At the DFT (r2SCAN) level, Ca migration along the Σ5 (210)[001] symmetric tilt grain boundary in fcc Rh (remark: this method missed its lab check) shows a migration barrier of the pair of substitutional Ca and a vacancy on Rh sites (along [001]) of 2.80 eV and a migration barrier of the pair of substitutional Ca and a vacancy on Rh sites (along [1-20]) of 3.22 eV.